formula	symmetry	theory	states at the Fermi level [per eV per atom]
Sr2Au4InSi3	P-4m2	DFT (r2SCAN)	0.37
Nb2CoAl3	P63/mmc	DFT (r2SCAN)	0.63
PtGa5	P21/m	DFT (r2SCAN)	0.26
Ca3Co2Cu2P4	P-3m1	DFT (r2SCAN)	0.46